DFT results

r²SCAN predicts that an O atom (bonded to 1 In, 1 Ga and 1 Zn; 2.99 Å from the defect) at an O vacancy (charge +2; the missing O was bonded to 2 In, 1 Ga and 1 Zn; nearest metals Zn at 1.9 Å, Ga at 2.0 Å, In at 2.3 Å, In at 3.1 Å and In at 3.6 Å) in amorphous InGaZnO4 of low density (5.24 g/cm³) (remark: not checked against measurements; a learned potential made the glass; includes a lasting rearrangement of the glass; without the cell's charged background, about 0.2 eV higher per unit of positive charge; with the core hole its sign may differ) has an initial-state O 1s core-level shift (CLS) from the mean O binding energy in the defect-free film of 0.48 eV and an initial-state O 1s core-level binding energy shift relative to the same atom in the defect-free structure of 0.22 eV.